DFT results

1. baddeleyite-type hafnium(IV) oxide, Nb replacing Hf neighboring Ba replacing Hf: DFT-HSE06 (remark: the host may rearrange around Ba_Hf–Nb_Hf(+2); a lower state of Ba_Hf–Nb_Hf(+2) may be missing) spin magnetic moment in the +2 charge state 1 Bohr magnetons
2. diamond cubic elemental silicon [Fd-3m], Al-vacancy complex: DFT-HSE06 spin magnetic moment in the +1 charge state 0 Bohr magnetons, spin magnetic moment in the 0 charge state 1 Bohr magnetons, spin magnetic moment in the -1 charge state 2 Bohr magnetons, spin magnetic moment in the -2 charge state 1 Bohr magnetons
3. wurtzite gallium mononitride, Sc replacing Ga: DFT-HSE06 spin magnetic moment in the 0 charge state 0 Bohr magnetons